Computed values

compound	symmetry	case	functional	remark	result
one Sn atom on a substrate-free 1T-HfSe2 single layer with an isolated Se vacancy in the upper atomic plane of Se	-	-	r2SCAN+rVV10	this method missed its lab check	maximum binding energy over all sites, relative to the free atom (positive = bound) 2.94 eV; E_TS (through-sheet penetration, free atom = 0) 0.30 eV; energy relative to bulk Sn at its deepest site 0.45 eV; energy change on moving one Sn atom from the bulk to the transition state for crossing the sheet 3.69 eV; energy change from an adatom on the pristine sheet to the most stable site -1.01 eV; saddle-point energy for permeation through the sheet, relative to an adatom on the pristine sheet 2.24 eV
single Mg atom on suspended monolayer h-BN with a six-atom nanopore (one ring missing), 6 rim atoms each saturated by one H	-	-	rev-vdW-DF2 on r2SCAN+rVV10 geometries	the same calculation in r2SCAN+rVV10 missed its lab check	maximum binding energy over all sites, relative to the free atom (positive = bound) 0.15 eV; E_TS (through-sheet penetration, free atom = 0) 1.76 eV; energy change from an adatom on the pristine sheet to the most stable site 0.00 eV; saddle-point energy for permeation through the sheet, relative to an adatom on the pristine sheet 1.91 eV
single Na atom on freestanding graphene with a divacancy reconstructed into three pentagons and three heptagons	-	-	r2SCAN+rVV10	this method missed its lab check	maximum binding energy over all sites, relative to the free atom (positive = bound) 2.21 eV; E_TS (through-sheet penetration, free atom = 0) 6.81 eV; energy relative to bulk Na at its deepest site -1.08 eV; energy change on moving one Na atom from the bulk to the transition state for crossing the sheet 7.94 eV; energy change from an adatom on the pristine sheet to the most stable site -1.29 eV; saddle-point energy for permeation through the sheet, relative to an adatom on the pristine sheet 7.74 eV
one V atom on free-standing pristine monolayer GaSe	-	-	HSE06+rVV10 on r2SCAN+rVV10 geometries	the same calculation in r2SCAN+rVV10 missed its lab check	maximum binding energy over all sites, relative to the free atom (positive = bound) 2.30 eV
one Na atom on free-standing monolayer 1T-PtSe2 with one Pt vacancy	-	-	RPBE on r2SCAN+rVV10 geometries	the same calculation in r2SCAN+rVV10 missed its lab check; a much deeper state that heals the lattice may be missing	maximum binding energy over all sites, relative to the free atom (positive = bound) 1.94 eV; energy change from an adatom on the pristine sheet to the most stable site -0.71 eV
Cu	Fm-3m, cubic	W_Cu-H_i pair, 108-site supercell, 1.81 Å apart, sharing 3 host neighbours, H beside 3 Cu	RPBE on rescaled r2SCAN geometries	not checked against measurements; may not be converged with the k-mesh	binding energy E_b (positive values indicate an attractive interaction) 0.070 eV
one Mg atom on a perfect, vacancy-free 1H-MoTe2 ML sheet (freestanding)	-	-	rev-vdW-DF2 on r2SCAN+rVV10 geometries	the same calculation in r2SCAN+rVV10 missed its lab check	maximum binding energy over all sites, relative to the free atom (positive = bound) 0.28 eV; E_TS (through-sheet penetration, free atom = 0) 2.14 eV
Ta	Im-3m, cubic	interstitial H paired with interstitial N, 108-site supercell, 2.13 Å apart, sharing 3 host neighbours, H beside 4 Ta, N beside 6 Ta	r2SCAN meta-GGA	not checked against measurements	binding energy E_b (positive values indicate an attractive interaction) -0.496 eV
single Ca atom on free-standing pristine h-BN monolayer	-	-	r2SCAN+rVV10	this method missed its lab check	maximum binding energy over all sites, relative to the free atom (positive = bound) 0.19 eV; E_TS (through-sheet penetration, free atom = 0) 7.54 eV; energy relative to bulk Ca at its deepest site 2.04 eV; energy change on moving one Ca atom from the bulk to the transition state for crossing the sheet 9.77 eV
1H-MoS2 monolayer, free-standing, with one top-side S point vacancy and one K atom	-	-	RPBE on r2SCAN+rVV10 geometries	the same calculation in r2SCAN+rVV10 missed its lab check	maximum binding energy over all sites, relative to the free atom (positive = bound) 2.26 eV; E_TS (through-sheet penetration, free atom = 0) 7.82 eV; energy change from an adatom on the pristine sheet to the most stable site -1.04 eV; saddle-point energy for permeation through the sheet, relative to an adatom on the pristine sheet 9.04 eV
single Ru atom on free-standing monolayer 1H-WSe2 with one Se of the top layer substituted by O	-	-	RPBE on r2SCAN+rVV10 geometries	the same calculation in r2SCAN+rVV10 missed its lab check; a lower state that displaces an atom of the sheet isn't counted	maximum binding energy over all sites, relative to the free atom (positive = bound) 1.80 eV; energy change from an adatom on the pristine sheet to the most stable site -0.20 eV
Al adatom on free-standing single-layer 1H-MoS2 containing three empty S columns about one ring	-	-	rev-vdW-DF2 on r2SCAN+rVV10 geometries	the same calculation in r2SCAN+rVV10 missed its lab check	maximum binding energy over all sites, relative to the free atom (positive = bound) 3.99 eV; E_TS (through-sheet penetration, free atom = 0) -2.79 eV; energy change from an adatom on the pristine sheet to the most stable site -2.49 eV; saddle-point energy for permeation through the sheet, relative to an adatom on the pristine sheet -1.30 eV
one Pd atom on a perfect, vacancy-free 1H-MoTe2 ML sheet (freestanding)	-	-	HSE06+rVV10 on r2SCAN+rVV10 geometries	the same calculation in r2SCAN+rVV10 missed its lab check	maximum binding energy over all sites, relative to the free atom (positive = bound) 2.51 eV; E_TS (through-sheet penetration, free atom = 0) -1.46 eV
one Na atom on free-standing pristine monolayer 1H-WSe2	-	-	rev-vdW-DF2 on r2SCAN+rVV10 geometries	the same calculation in r2SCAN+rVV10 missed its lab check	maximum binding energy over all sites, relative to the free atom (positive = bound) 0.52 eV; E_TS (through-sheet penetration, free atom = 0) 5.53 eV
one Li adatom on freestanding intact graphene with the in-plane lattice expanded by 4% biaxially	-	-	rev-vdW-DF2 on r2SCAN+rVV10 geometries	the same calculation in r2SCAN+rVV10 missed its lab check	maximum binding energy over all sites, relative to the free atom (positive = bound) 1.67 eV; E_TS (through-sheet penetration, free atom = 0) 4.13 eV
one Ga atom on free-standing graphene with a hexavacancy (one ring removed)	-	-	HSE06+rVV10 on r2SCAN+rVV10 geometries	the same calculation in r2SCAN+rVV10 missed its lab check	maximum binding energy over all sites, relative to the free atom (positive = bound) 5.54 eV; energy change from an adatom on the pristine sheet to the most stable site -4.54 eV
isolated Au atom on substrate-free single-layer h-BN with a 21.8° misorientation tilt boundary of pentagons and heptagons having homonuclear N-N bonds	-	-	HSE06+rVV10 on r2SCAN+rVV10 geometries	the same calculation in r2SCAN+rVV10 missed its lab check	maximum binding energy over all sites, relative to the free atom (positive = bound) 0.37 eV; E_TS (through-sheet penetration, free atom = 0) 3.84 eV; energy change from an adatom on the pristine sheet to the most stable site -0.05 eV; saddle-point energy for permeation through the sheet, relative to an adatom on the pristine sheet 4.16 eV
Ir/1H-WS2 free-standing monolayer with one S2 double vacancy, both S atoms of a column removed (one Ir atom)	-	-	r2SCAN+rVV10	this method missed its lab check	maximum binding energy over all sites, relative to the free atom (positive = bound) 5.29 eV; E_TS (through-sheet penetration, free atom = 0) -3.05 eV; energy relative to bulk Ir at its deepest site 2.29 eV; energy change on moving one Ir atom from the bulk to the transition state for crossing the sheet 4.53 eV; energy change from an adatom on the pristine sheet to the most stable site -2.49 eV; saddle-point energy for permeation through the sheet, relative to an adatom on the pristine sheet -0.25 eV
one Cr adatom on free-standing graphene with a V2(H)4 divacancy, i.e. one H bonded to each of the 4 rim atoms	-	-	RPBE on r2SCAN+rVV10 geometries	the same calculation in r2SCAN+rVV10 missed its lab check; a lower state that displaces an atom of the sheet isn't counted	maximum binding energy over all sites, relative to the free atom (positive = bound) 0.49 eV; energy change from an adatom on the pristine sheet to the most stable site -0.54 eV
one Rh atom on free-standing monolayer 1H-MoS2 with Re in place of one Mo	-	-	RPBE on r2SCAN+rVV10 geometries	the same calculation in r2SCAN+rVV10 missed its lab check	maximum binding energy over all sites, relative to the free atom (positive = bound) 3.54 eV; E_TS (through-sheet penetration, free atom = 0) 0.99 eV; energy change from an adatom on the pristine sheet to the most stable site -1.18 eV; saddle-point energy for permeation through the sheet, relative to an adatom on the pristine sheet 3.34 eV
single Li atom on free-standing monolayer 1H-MoS2 with a V_MoS3 vacancy complex (one Mo and three neighbouring S, cut from the upper face)	-	-	RPBE on r2SCAN+rVV10 geometries	the same calculation in r2SCAN+rVV10 missed its lab check	maximum binding energy over all sites, relative to the free atom (positive = bound) 2.46 eV; E_TS (through-sheet penetration, free atom = 0) -2.25 eV; energy change from an adatom on the pristine sheet to the most stable site -1.05 eV; saddle-point energy for permeation through the sheet, relative to an adatom on the pristine sheet -0.84 eV
Pt adatom on freestanding 1H-MoS2 (monolayer, ε = 6% biaxial tension) with one S vacancy on each side, nearest to each other	-	-	RPBE on r2SCAN+rVV10 geometries	the same calculation in r2SCAN+rVV10 missed its lab check	maximum binding energy over all sites, relative to the free atom (positive = bound) 5.29 eV; E_TS (through-sheet penetration, free atom = 0) -5.35 eV
Rh	Fm-3m, cubic	interstitial O-O pair, 108-site supercell, 2.23 Å apart, sharing 2 host neighbours, each O beside 4 Rh	r2SCAN meta-GGA	not checked against measurements; the interaction reaches far, so further shells and periodic images may matter	binding energy E_b (positive values indicate an attractive interaction) -0.255 eV
one Ru atom on free-standing graphene with a hexavacancy (one ring removed)	-	-	r2SCAN+rVV10	this method missed its lab check	maximum binding energy over all sites, relative to the free atom (positive = bound) 7.40 eV; energy relative to bulk Ru at its deepest site -0.73 eV; energy change from an adatom on the pristine sheet to the most stable site -5.96 eV
1H-WSe2 monolayer, free-standing, with one top-side Se point vacancy and one Hf atom	-	-	r2SCAN+rVV10	this method missed its lab check	maximum binding energy over all sites, relative to the free atom (positive = bound) 6.54 eV; E_TS (through-sheet penetration, free atom = 0) -1.99 eV; energy relative to bulk Hf at its deepest site 0.15 eV; energy change on moving one Hf atom from the bulk to the transition state for crossing the sheet 4.69 eV; energy change from an adatom on the pristine sheet to the most stable site -4.76 eV; saddle-point energy for permeation through the sheet, relative to an adatom on the pristine sheet -0.22 eV
one Co atom on a free-standing octahedral (1T) HfS2 monolayer missing one S atom from the upper face and a nearest S atom from the lower face	-	-	RPBE on r2SCAN+rVV10 geometries	the same calculation in r2SCAN+rVV10 missed its lab check; may not be converged	maximum binding energy over all sites, relative to the free atom (positive = bound) 4.36 eV; E_TS (through-sheet penetration, free atom = 0) -2.63 eV; energy change from an adatom on the pristine sheet to the most stable site -1.18 eV; saddle-point energy for permeation through the sheet, relative to an adatom on the pristine sheet 0.56 eV
single Ru atom on free-standing pristine h-BN monolayer	-	-	RPBE on r2SCAN+rVV10 geometries	the same calculation in r2SCAN+rVV10 missed its lab check	maximum binding energy over all sites, relative to the free atom (positive = bound) 0.34 eV
Bi/1H-MoS2 free-standing monolayer with one S2 double vacancy, both S atoms of a column removed (one Bi atom)	-	-	RPBE on r2SCAN+rVV10 geometries	the same calculation in r2SCAN+rVV10 missed its lab check	maximum binding energy over all sites, relative to the free atom (positive = bound) 1.77 eV; E_TS (through-sheet penetration, free atom = 0) 3.15 eV; energy change from an adatom on the pristine sheet to the most stable site -1.82 eV; saddle-point energy for permeation through the sheet, relative to an adatom on the pristine sheet 3.09 eV
Ni adatom on freestanding pristine 1H-MoS2 monolayer, biaxially stretched by 4%	-	-	rev-vdW-DF2 on r2SCAN+rVV10 geometries	the same calculation in r2SCAN+rVV10 missed its lab check	maximum binding energy over all sites, relative to the free atom (positive = bound) 3.58 eV; E_TS (through-sheet penetration, free atom = 0) -1.53 eV
Zn atom adsorbed on free-standing graphene containing a divacancy with 4 O-for-C substitutions around its edge	-	-	HSE06+rVV10 on r2SCAN+rVV10 geometries	the same calculation in r2SCAN+rVV10 missed its lab check	maximum binding energy over all sites, relative to the free atom (positive = bound) 0.15 eV; E_TS (through-sheet penetration, free atom = 0) 2.48 eV; energy change from an adatom on the pristine sheet to the most stable site 0.00 eV; saddle-point energy for permeation through the sheet, relative to an adatom on the pristine sheet 2.63 eV
1H-MoS2 monolayer, free-standing, with one top-side S point vacancy and one Cu atom	-	-	rev-vdW-DF2 on r2SCAN+rVV10 geometries	the same calculation in r2SCAN+rVV10 missed its lab check	maximum binding energy over all sites, relative to the free atom (positive = bound) 2.88 eV; E_TS (through-sheet penetration, free atom = 0) 2.11 eV; energy change from an adatom on the pristine sheet to the most stable site -1.52 eV; saddle-point energy for permeation through the sheet, relative to an adatom on the pristine sheet 3.47 eV
one Ni atom on a substrate-free 1T-ZrS2 single layer with an isolated S vacancy in the upper atomic plane of S	-	-	r2SCAN+rVV10	this method missed its lab check	maximum binding energy over all sites, relative to the free atom (positive = bound) 4.78 eV; E_TS (through-sheet penetration, free atom = 0) -2.69 eV; energy relative to bulk Ni at its deepest site 0.07 eV; energy change on moving one Ni atom from the bulk to the transition state for crossing the sheet 2.16 eV; energy change from an adatom on the pristine sheet to the most stable site -0.28 eV; saddle-point energy for permeation through the sheet, relative to an adatom on the pristine sheet 1.81 eV